Simulation summary

[r²SCAN] Cs(NH3)NH2 (Pnma, orthorhombic): highest polar longitudinal optical phonon frequency = 3510 cm⁻¹
[r²SCAN] LuBi2O4I (P4/mmm, tetragonal): highest polar longitudinal optical phonon frequency = 529 cm⁻¹
[r²SCAN] Sr5(BO3)3Br (C2221, orthorhombic): highest polar longitudinal optical phonon frequency = 1354 cm⁻¹
[PBEsol+U] copper iridium fluoride (CuIrF6) (P-1, triclinic): highest polar longitudinal optical phonon frequency = 642 cm⁻¹
[r²SCAN] HgCdO2 (C2/m): highest polar longitudinal optical phonon frequency = 701 cm⁻¹
[r²SCAN and r²SCAN+rVV10] Bi2TeSe2 (R3m, rhombohedral): highest polar longitudinal optical phonon frequency = 171 cm⁻¹
[r²SCAN+U and HSE06] copper titanium oxide (Cu3TiO4) (P2/m, monoclinic): highest polar longitudinal optical phonon frequency = 776 cm⁻¹
[r²SCAN+U and HSE06] MgNiGe2O6 (C2/c, monoclinic): highest polar longitudinal optical phonon frequency = 890 cm⁻¹
[r²SCAN] mercury(II) tellurite (HgTeO3) (P-1, triclinic): highest polar longitudinal optical phonon frequency = 737 cm⁻¹
[r²SCAN and HSE06] Tb2CuGe4O12 (P-1, triclinic): highest polar longitudinal optical phonon frequency = 902 cm⁻¹
[r²SCAN+U and HSE06] lanthanum chromium borate (LaCr3(BO3)4) (R32, rhombohedral): highest polar longitudinal optical phonon frequency = 1451 cm⁻¹
[r²SCAN] silver titanium fluoride (AgTiF5) (Immm, orthorhombic) (remark: has imaginary modes): highest polar longitudinal optical phonon frequency = 748 cm⁻¹